Simulation summary

formula & symmetry & case & theory & remark & result \\
\hline
monoclinic Mo-Al compound MoAl₄ & #8 & Ge_{Al} center (site 1 of 7), 1 in 24 & WC & - & density of electronic states g(E) within roughly 0.4 eV on either side of the Fermi level 0.309 states/eV per atom \\
hexagonal strontium ruthenium oxide (SrRu₂O₆) & #193 & (101̄1) facet, 4.1 Å film & DFT (PBEsol) & - & IP 5.5 eV \\
trigonal Ga₂GeO₆Zn & #164 & - & r2SCAN meta-GGA & - & lattice parameter a 3.017 Å; c-axis lattice parameter 14.24 Å \\
3R-niobium diselenide & - & Bi_{Se} center (site 1 of 2), 1 in 32 & BEEF-vdW & doubtful: the cells may differ in a second way, such as a distortion that only some of them made, so their differences needn't come from the stated change & density of electronic states g(E) within roughly 0.4 eV on either side of the Fermi level 0.657 states/eV per atom \\
tetragonal Mg-Hf-Ga compound Mg₂HfGa₅ & #139 & (100) facet, 10.0 Å film & r2SCAN meta-GGA & - & avg. NN distance r_NN 2.850 Å; geometric slab thickness excluding atomic radii 8.810 Å; shortest interatomic distance 2.746 Å \\
tetragonal lanthanum cobalt nickel silicide (La₂Co₃NiSi₄) & #115 & neutral Ni_{Co} center (site 1 of 3), 30-atom cell & DFT (PBEsol) & - & density of electronic states g(E) within roughly 0.4 eV on either side of the Fermi level 0.810 states/eV per atom; spin polarization near the Fermi level 2.38 %; total spin moment per cell 3.3 μB; maximum atom-resolved spin moment 0.611 μB \\
tetragonal Mg-Zr-Mo compound MgZr₂Mo & #123 & (110) facet, 7.2 Å film & mBEEF & - & WF 4.1 eV \\
rhombohedral Ba-Zn-In compound Ba₄Zn₂In & #166 & (101̄1) facet, 9.8 Å film & vdW-DF & doubtful: it includes the strain energy of another functional's geometry & E_surf 0.5 J/m2 \\
hexagonal Co-Ni-Cu compound CoNiCu₂ & #187 & Fe_{Ni} center, 1 in 9 & SOGGA & - & density of electronic states g(E) within roughly 0.4 eV on either side of the Fermi level 0.983 states/eV per atom; spin polarization near the Fermi level -50.48 %; maximum atom-resolved spin moment 2.725 μB \\
FrSeO2F & P21/m & (010) surface, 9.9 Å film & r²SCAN+D3(BJ)-ATM & - & IP 6.8 eV \\
HfTiN2 & P63/mmc & (11-20) surface, 4.6 Å film & DFT (PBEsol) & - & E_surf 2.9 J/m2 \\
rhombohedral BGa₄P₅ & #160 & - & r2SCAN meta-GGA & - & m_e* 0.23 m0 \\
monoclinic titanium selenide (Ti₂Se) & #12 & (001) facet, 9.1 Å film & r2SCAN meta-GGA & - & density of electronic states g(E) within roughly 0.2 eV on either side of the Fermi level 0.829 states/eV per atom \\
Sc4IrCu2In & R-3m & (11-20) surface, 4.6 Å film & r2SCAN meta-GGA & - & E_surf 1.3 J/m2 \\
orthorhombic calcium palladium arsenide (CaPdAs₂) & #63 & (001) facet, 9.3 Å film & HSE03 & - & calculated bandgap 0.0 eV \\
tetragonal Au-Zn-Ga compound AuZn₂Ga & #123 & - & vdW-DF2 & doubtful: it relaxed to a cell whose proportions differ from the given one's by over 8% & density of electronic states g(E) within roughly 0.2 eV on either side of the Fermi level 0.345 states/eV per atom; ⟨v_F⟩ 9.164 10⁵ m/s \\
AgGaSe2 & P-4m2 & neutral Ar interstitial, 32-atom cell, from the pure elements & DFT (PBEsol) & - & E_f 2.4 eV \\
trigonal HgS₂SeZn₂ & #156 & Au_{Hg} center, 1 in 4 & r2SCAN meta-GGA & - & lattice parameter a 3.962 Å; c-axis lattice parameter 9.864 Å; mean distance between the dopant and its 4 nearest neighbours 2.458 Å; ΔV_atom/V_atom -1.380 % \\
cubic tin antimonide (Sn₃Sb₄) & #215 & neutral Sbᵢ center, 28-atom cell & HSE06 hybrid DFT & - & calculated energy separation between the highest filled and lowest empty states 0.000 eV \\
monoclinic Ag-Cu compound AgCu₄ & #12 & (001) facet, 12.4 Å film & r²SCAN+D3(BJ)-ATM & doubtful & density of electronic states g(E) within roughly 0.2 eV on either side of the Fermi level 0.324 states/eV per atom \\
Cd2HgZn3Se6 & P3m1 & neutral H interstitial, 36-atom cell & HSE06 hybrid DFT & - & calculated maximum gap around the Fermi energy 0.682 eV; calculated energy separation between the highest filled and lowest empty states 0.000 eV \\
InAsF6 & R-3 & - & TM & - & calculated E_g (direct) 3.717 eV \\
monoclinic Al₇As₆InP₂ & #6 & Pb_{Al} center (site 6 of 7), 1 in 14 & r²SCAN+rVV10 & - & calculated maximum gap around the Fermi energy 0.525 eV; calculated energy separation between the highest filled and lowest empty states 0.000 eV \\
trigonal radium platinum bismuth oxide (RaPtBiO₆) & #149 & neutral Oᵢ center, 27-atom cell, from the pure elements & r2SCAN meta-GGA & - & E_f 3.1 eV \\
cubic lithium superoxide & #205 & (001) facet, 7.2 Å film & r2SCAN meta-GGA & - & density of electronic states g(E) within roughly 0.2 eV on either side of the Fermi level 0.935 states/eV per atom \\
tetragonal Ru-Ir-Cu-Al compound RuIrCuAl & #99 & - & DFT (PBEsol) & - & lowest zone-center optical phonon frequency (negative if imaginary) 154.2 1/cm \\
Mo4SSe4Te3 & Cm & neutral S-on-Mo antisite (next to 2 Se and 4 Te), 24-atom cell, from the pure elements & DFT-LDA & doubtful: it includes the strain energy of another functional's geometry & E_f 3.2 eV \\
monoclinic Al₃As₂In₂P₃ & #8 & Sn_{P} center (next to 4 Al), 11.1% Sn & r²SCAN+D3(BJ)-ATM & - & total spin moment per cell 1 μB; maximum atom-resolved spin moment 0.172 μB \\
orthorhombic hafnium iron phosphide (HfFeP) & #62 & (100) facet, 12.4 Å film & HSE06 hybrid DFT & - & density of electronic states g(E) within roughly 0.2 eV on either side of the Fermi level 0.506 states/eV per atom \\
ε1-copper germanide & #59 & - & HSE06 hybrid DFT & doubtful: it includes the strain energy of another functional's geometry & formation enthalpy 0.0 eV per atom \\
rhombohedral La-Ni-Ga compound LaNi₂Ga & #166 & (112̄0) facet, 12.4 Å film & SevenNet-l3i5 (machine-learned potential) & - & E_surf 1.0 J/m2 \\
orthorhombic B₂GaP₃ & #44 & (100) facet, 8.4 Å film & DFT (PBEsol) & - & E_surf 1.3 J/m2 \\